Calculated properties

N dangling bond (backed by two Si) near the interface of Si3N4 on the polar faces of GaN, 3.3 Å into the amorphous Si3N4 from interface 2, the N face, (000-1), of GaN against Si3N4, total charge 0, reaction: N-H → bare N + H on a nearby anion by r²SCAN (remark: one path at one site in one model; the reactants have a lower arrangement; only H's modes are counted; not checked against measurements) => zero-point energy correction to the forward activation energy, with hydrogen -0.129 eV, forward-barrier shift from zero-point motion with deuterium -0.091 eV, ZPVE correction to the reverse reaction barrier with H -0.134 eV, zero-point vibrational energy correction to the reverse activation barrier, deuterium isotope -0.095 eV, ZPE(final state) − ZPE(initial state), H isotope 0.005 eV, ΔZPE of reaction for D 0.004 eV
a regular Si-Si bond near the interface of SiO2 on Si0.75Ge0.25(001) strained to Si, 1.6 Å into the Si0.75Ge0.25 from interface 1, total charge 0, reaction: Si-Si + HF → Si-F + H-Si by r²SCAN (remark: one path at one site in one model; the products have a lower arrangement; only H's modes are counted; not checked against measurements) => zero-point energy correction to the forward activation energy, with hydrogen -0.136 eV, forward-barrier shift from zero-point motion with deuterium -0.096 eV, ZPVE correction to the reverse reaction barrier with H -0.091 eV, zero-point vibrational energy correction to the reverse activation barrier, deuterium isotope -0.065 eV, ZPE(final state) − ZPE(initial state), H isotope -0.045 eV, ΔZPE of reaction for D -0.032 eV
Si4O5N2 on Si(001), Si dangling bond (backed by three Si, a centre of the Pb family) near the interface, 0.9 Å into the Si from interface 1, total charge +1, reaction: Si-H → bare Si + H in a nearby bond by r²SCAN (remark: one path at one site in one model; the products have a lower arrangement; only H's modes are counted; the same calculation in HSE06 missed its lab check) => zero-point energy correction to the forward activation energy, with hydrogen -0.082 eV, forward-barrier shift from zero-point motion with deuterium -0.058 eV, ZPVE correction to the reverse reaction barrier with H -0.056 eV, zero-point vibrational energy correction to the reverse activation barrier, deuterium isotope -0.039 eV, ZPE(final state) − ZPE(initial state), H isotope -0.027 eV, ΔZPE of reaction for D -0.019 eV
dangling bond of N3≡Ga• type near the GaN(0001)/Al2SiO5 interface, 0.9 Å into the GaN from interface 1, the Ga face, (0001), of GaN against Al2SiO5, total charge 0, reaction: Ga• + H2 → Ga-H + H by r²SCAN (remark: one path at one site in one model; the end was held apart, and is no minimum; the released atom ends up bonded, not free; only H's modes are counted; not checked against measurements) => zero-point energy correction to the forward activation energy, with hydrogen -0.162 eV, forward-barrier shift from zero-point motion with deuterium -0.115 eV, ZPVE correction to the reverse reaction barrier with H -0.014 eV, zero-point vibrational energy correction to the reverse activation barrier, deuterium isotope -0.010 eV, ZPE(final state) − ZPE(initial state), H isotope -0.148 eV, ΔZPE of reaction for D -0.104 eV
O vacancy near the interface of orthorhombic Hf0.5Zr0.5O2(100) on amorphous SiO2, 5.0 Å into the amorphous SiO2 from interface 1, total charge 0, reaction: Si-Si + H2O → Si-OH + H-Si by r²SCAN (remark: one path at one site in one model; may include a change elsewhere in the stack; the products have a lower arrangement; the start differs between HSE06 and r2SCAN; only H's modes are counted, with one too many at the saddle; not checked against measurements) => zero-point energy correction to the forward activation energy, with hydrogen -0.066 eV, forward-barrier shift from zero-point motion with deuterium -0.047 eV, ZPVE correction to the reverse reaction barrier with H 0.002 eV, zero-point vibrational energy correction to the reverse activation barrier, deuterium isotope 0.001 eV, ZPE(final state) − ZPE(initial state), H isotope -0.068 eV, ΔZPE of reaction for D -0.048 eV
ordinary Hf–O bond in the vicinity of the interface of amorphous HfO2 on amorphous SiO2, 2.1 Å into the amorphous HfO2 from interface 1, total charge 0, reaction: Hf-O + H2 → Hf-H + H-O by r²SCAN (remark: one path at one site in one model; only H's modes are counted; not checked against measurements) => zero-point energy correction to the forward activation energy, with hydrogen 0.054 eV, forward-barrier shift from zero-point motion with deuterium 0.038 eV, ZPVE correction to the reverse reaction barrier with H -0.123 eV, zero-point vibrational energy correction to the reverse activation barrier, deuterium isotope -0.087 eV, ZPE(final state) − ZPE(initial state), H isotope 0.176 eV, ΔZPE of reaction for D 0.125 eV
O vacancy near the interface of Hf0.5Zr0.5O2/SiO2 on the Si(001) substrate, 0.1 Å into the amorphous SiO2 from interface 2, the first interface of SiO2 with Hf0.5Zr0.5O2, total charge 0, reaction: the O vacancy + H2 → 2 H on its cations by r²SCAN (remark: one path at one site in one model; only H's modes are counted; not checked against measurements) => zero-point energy correction to the forward activation energy, with hydrogen -0.048 eV, forward-barrier shift from zero-point motion with deuterium -0.034 eV, ZPVE correction to the reverse reaction barrier with H -0.037 eV, zero-point vibrational energy correction to the reverse activation barrier, deuterium isotope -0.026 eV, ZPE(final state) − ZPE(initial state), H isotope -0.011 eV, ΔZPE of reaction for D -0.008 eV
near-interface Si dangling bond with three Si back-bonds at Al2O3/Si(001), 0.5 Å into the Si from interface 2, the lower (001) face of Si against Al2O3, total charge 0, reaction: Si-H → bare Si + H in a nearby bond by r²SCAN (remark: one path at one site in one model; only H's modes are counted; the same calculation in HSE06 missed its lab check) => zero-point energy correction to the forward activation energy, with hydrogen -0.059 eV, forward-barrier shift from zero-point motion with deuterium -0.042 eV, ZPVE correction to the reverse reaction barrier with H -0.062 eV, zero-point vibrational energy correction to the reverse activation barrier, deuterium isotope -0.044 eV, ZPE(final state) − ZPE(initial state), H isotope 0.003 eV, ΔZPE of reaction for D 0.002 eV
near-interface Ge dangling bond with three Ge back-bonds at SiO2/Ge(001), 0.7 Å into the Ge from interface 1, total charge 0, reaction: Ge• + HF → Ge-F + H by r²SCAN (remark: one path at one site in one model; the released atom ends up bonded, not free; an end point may not be fully relaxed; only H's modes are counted; not checked against measurements) => zero-point energy correction to the forward activation energy, with hydrogen -0.197 eV, forward-barrier shift from zero-point motion with deuterium -0.139 eV, ZPVE correction to the reverse reaction barrier with H -0.099 eV, zero-point vibrational energy correction to the reverse activation barrier, deuterium isotope -0.070 eV, ZPE(final state) − ZPE(initial state), H isotope -0.098 eV, ΔZPE of reaction for D -0.069 eV
oxygen vacancy near the a-HfO2/a-InGaZn4O7 interface, 5.4 Å into the amorphous HfO2 from interface 1, total charge +2, reaction: H in the O vacancy + H on a nearby anion → the vacancy + H2 by r²SCAN (remark: one path at one site in one model; only H's modes are counted, with one too many at the saddle; not checked against measurements) => zero-point energy correction to the forward activation energy, with hydrogen -0.108 eV, forward-barrier shift from zero-point motion with deuterium -0.077 eV, ZPVE correction to the reverse reaction barrier with H -0.057 eV, zero-point vibrational energy correction to the reverse activation barrier, deuterium isotope -0.040 eV, ZPE(final state) − ZPE(initial state), H isotope -0.051 eV, ΔZPE of reaction for D -0.036 eV
dangling bond of N3≡Ga• type near the Al0.25Ga0.75N(0001)/Al2O3 interface, 0.9 Å into the Al0.25Ga0.75N from interface 1, the Ga face, (0001), of Al0.25Ga0.75N against Al2O3, total charge +1, reaction: Ga-H + H on an anion → bare Ga + H2 by r²SCAN (remark: one path at one site in one model; only H's modes are counted; not checked against measurements) => zero-point energy correction to the forward activation energy, with hydrogen -0.089 eV, forward-barrier shift from zero-point motion with deuterium -0.063 eV, ZPVE correction to the reverse reaction barrier with H -0.013 eV, zero-point vibrational energy correction to the reverse activation barrier, deuterium isotope -0.009 eV, ZPE(final state) − ZPE(initial state), H isotope -0.076 eV, ΔZPE of reaction for D -0.054 eV
N dangling bond (backed by two Si) near the interface of Si3N4 on the polar faces of Al0.25Ga0.75N, 3.3 Å into the amorphous Si3N4 from interface 1, the metal face, (0001), of Al0.25Ga0.75N against Si3N4, total charge 0, reaction: N• + H2 → N-H + H by r²SCAN (remark: one path at one site in one model; only H's modes are counted; not checked against measurements) => zero-point energy correction to the forward activation energy, with hydrogen -0.112 eV, forward-barrier shift from zero-point motion with deuterium -0.080 eV, ZPVE correction to the reverse reaction barrier with H -0.086 eV, zero-point vibrational energy correction to the reverse activation barrier, deuterium isotope -0.061 eV, ZPE(final state) − ZPE(initial state), H isotope -0.027 eV, ΔZPE of reaction for D -0.019 eV
oxygen vacancy near the a-HfO2/a-InGaZnO4 interface, 2.6 Å into the amorphous InGaZnO4 from interface 2, total charge +1, reaction: H in the O vacancy → the vacancy + H on a nearby anion by r²SCAN (remark: one path at one site in one model; only H's modes are counted; not checked against measurements) => zero-point energy correction to the forward activation energy, with hydrogen -0.062 eV, forward-barrier shift from zero-point motion with deuterium -0.044 eV, ZPVE correction to the reverse reaction barrier with H -0.204 eV, zero-point vibrational energy correction to the reverse activation barrier, deuterium isotope -0.144 eV, ZPE(final state) − ZPE(initial state), H isotope 0.142 eV, ΔZPE of reaction for D 0.100 eV
an In dangling bond (backed by two As and one O) near the interface of HfO2 on In-terminated InAs(001), 0.3 Å into the InAs from interface 1, the upper cation-terminated (001) face of InAs against HfO2, total charge +1, reaction: In-H + H in a bond of the channel → bare In + H2 by r²SCAN (remark: one path at one site in one model; the bonds that change differ from those named; only H's modes are counted; not checked against measurements) => zero-point energy correction to the forward activation energy, with hydrogen -0.029 eV, forward-barrier shift from zero-point motion with deuterium -0.021 eV, ZPVE correction to the reverse reaction barrier with H -0.055 eV, zero-point vibrational energy correction to the reverse activation barrier, deuterium isotope -0.039 eV, ZPE(final state) − ZPE(initial state), H isotope 0.026 eV, ΔZPE of reaction for D 0.018 eV
N DB with two Si back bonds near the Si2N2O/(001) Si interface, 0.9 Å into the amorphous Si2N2O from interface 1, total charge 0, reaction: N-H → bare N + H in a nearby bond by r²SCAN (remark: one path at one site in one model; the bonds that change differ from those named; only H's modes are counted; not checked against measurements) => zero-point energy correction to the forward activation energy, with hydrogen -0.148 eV, forward-barrier shift from zero-point motion with deuterium -0.105 eV, ZPVE correction to the reverse reaction barrier with H -0.068 eV, zero-point vibrational energy correction to the reverse activation barrier, deuterium isotope -0.048 eV, ZPE(final state) − ZPE(initial state), H isotope -0.080 eV, ΔZPE of reaction for D -0.056 eV
As• defect bonded to one each of Al, Ga and In near the Al2O3/In0.5Ga0.5As(001) (As-terminated) interface, 1.0 Å into the In0.5Ga0.5As from interface 2, the lower As-terminated (001) face of In0.5Ga0.5As against Al2O3, total charge 0, reaction: As• + H2 → As-H + H by r²SCAN (remark: one path at one site in one model; the released atom ends up bonded, not free; the end is hardly a minimum; only H's modes are counted, with one too many at the saddle; not checked against measurements) => zero-point energy correction to the forward activation energy, with hydrogen -0.083 eV, forward-barrier shift from zero-point motion with deuterium -0.059 eV, ZPVE correction to the reverse reaction barrier with H -0.067 eV, zero-point vibrational energy correction to the reverse activation barrier, deuterium isotope -0.047 eV, ZPE(final state) − ZPE(initial state), H isotope -0.017 eV, ΔZPE of reaction for D -0.012 eV
regular near-interface Si–Si bond in SiO2/Si(001) model 3, 1.6 Å into the Si from interface 1, total charge +1, reaction: Si-H-Si → Si-Si + H on a nearby anion by r²SCAN (remark: one path at one site in one model; the products have a lower arrangement; only H's modes are counted; not checked against measurements) => zero-point energy correction to the forward activation energy, with hydrogen -0.082 eV, forward-barrier shift from zero-point motion with deuterium -0.058 eV, ZPVE correction to the reverse reaction barrier with H -0.176 eV, zero-point vibrational energy correction to the reverse activation barrier, deuterium isotope -0.124 eV, ZPE(final state) − ZPE(initial state), H isotope 0.093 eV, ΔZPE of reaction for D 0.066 eV
oxygen vacancy near the a-SiO2/a-InGaZnO4 interface, 5.9 Å into the amorphous SiO2 from interface 2, total charge +1, reaction: Si-H-Si → Si-Si + H on a nearby anion by r²SCAN (remark: one path at one site in one model; only H's modes are counted; not checked against measurements) => zero-point energy correction to the forward activation energy, with hydrogen -0.099 eV, forward-barrier shift from zero-point motion with deuterium -0.070 eV, ZPVE correction to the reverse reaction barrier with H -0.159 eV, zero-point vibrational energy correction to the reverse activation barrier, deuterium isotope -0.113 eV, ZPE(final state) − ZPE(initial state), H isotope 0.060 eV, ΔZPE of reaction for D 0.042 eV
threefold-coordinated Si with back bonds to one Ge, one O and one Si near the interface of HfO2/SiO2 on Si-strained Si0.75Ge0.25(001), 0.6 Å into the Si0.75Ge0.25 from interface 1, the upper (001) face of Si0.75Ge0.25 against SiO2, total charge 0, reaction: Si• + HCl → Si-Cl + H by r²SCAN (remark: one path at one site in one model; the molecule starts bonded to another atom; the released atom ends up bonded, not free; an end point may not be fully relaxed; the products have a lower arrangement; only H's modes are counted, with one too many at the saddle; not checked against measurements) => zero-point energy correction to the forward activation energy, with hydrogen -0.043 eV, forward-barrier shift from zero-point motion with deuterium -0.031 eV, ZPVE correction to the reverse reaction barrier with H -0.006 eV, zero-point vibrational energy correction to the reverse activation barrier, deuterium isotope -0.004 eV, ZPE(final state) − ZPE(initial state), H isotope -0.037 eV, ΔZPE of reaction for D -0.026 eV
ordinary Al–O bond in the vicinity of the interface of amorphous Al2O3 on amorphous InGaZn4O7, 2.9 Å into the amorphous Al2O3 from interface 1, total charge 0, reaction: Al-O + H2O → Al-OH + H-O by r²SCAN (remark: one path at one site in one model; the bonds that change differ from those named; more than one step, with one saddle converged; only H's modes are counted, with one too many at the saddle; not checked against measurements) => zero-point energy correction to the forward activation energy, with hydrogen 0.010 eV, forward-barrier shift from zero-point motion with deuterium 0.007 eV, ZPVE correction to the reverse reaction barrier with H 0.020 eV, zero-point vibrational energy correction to the reverse activation barrier, deuterium isotope 0.014 eV, ZPE(final state) − ZPE(initial state), H isotope -0.010 eV, ΔZPE of reaction for D -0.007 eV
an O vacancy near the interface of amorphous Al2O3 on β-Ga2O3(-201), 1.1 Å into the amorphous Al2O3 from interface 1, total charge +1, reaction: H in the O vacancy → the vacancy + H on a nearby anion by r²SCAN (remark: one path at one site in one model; the end is hardly a minimum; the products have a lower arrangement; only H's modes are counted; not checked against measurements) => zero-point energy correction to the forward activation energy, with hydrogen -0.061 eV, forward-barrier shift from zero-point motion with deuterium -0.043 eV, ZPVE correction to the reverse reaction barrier with H -0.115 eV, zero-point vibrational energy correction to the reverse activation barrier, deuterium isotope -0.081 eV, ZPE(final state) − ZPE(initial state), H isotope 0.054 eV, ΔZPE of reaction for D 0.038 eV
Ga3≡N• dangling bond near the SiO2/GaN(1-100) interface, 0.7 Å into the GaN from interface 2, total charge 0, reaction: N• + H2 → N-H + H by r²SCAN (remark: one path at one site in one model; only H's modes are counted; not checked against measurements) => zero-point energy correction to the forward activation energy, with hydrogen -0.020 eV, forward-barrier shift from zero-point motion with deuterium -0.014 eV, ZPVE correction to the reverse reaction barrier with H -0.048 eV, zero-point vibrational energy correction to the reverse activation barrier, deuterium isotope -0.034 eV, ZPE(final state) − ZPE(initial state), H isotope 0.028 eV, ΔZPE of reaction for D 0.020 eV
an O vacancy near the interface of GeO2 on Ge(001), 1.9 Å into the amorphous GeO2 from interface 1, total charge 0, reaction: Ge-Ge + H2 → Ge-H + H-Ge by r²SCAN (remark: one path at one site in one model; only H's modes are counted; not checked against measurements) => zero-point energy correction to the forward activation energy, with hydrogen -0.037 eV, forward-barrier shift from zero-point motion with deuterium -0.026 eV, ZPVE correction to the reverse reaction barrier with H -0.097 eV, zero-point vibrational energy correction to the reverse activation barrier, deuterium isotope -0.069 eV, ZPE(final state) − ZPE(initial state), H isotope 0.060 eV, ΔZPE of reaction for D 0.042 eV
an O vacancy near the interface of amorphous Al2O3 on ZnO(11-20), 1.7 Å into the amorphous Al2O3 from interface 1, total charge +1, reaction: H in the O vacancy → the vacancy + H on a nearby anion by r²SCAN (remark: one path at one site in one model; only H's modes are counted; not checked against measurements) => zero-point energy correction to the forward activation energy, with hydrogen -0.059 eV, forward-barrier shift from zero-point motion with deuterium -0.042 eV, ZPVE correction to the reverse reaction barrier with H -0.152 eV, zero-point vibrational energy correction to the reverse activation barrier, deuterium isotope -0.107 eV, ZPE(final state) − ZPE(initial state), H isotope 0.092 eV, ΔZPE of reaction for D 0.065 eV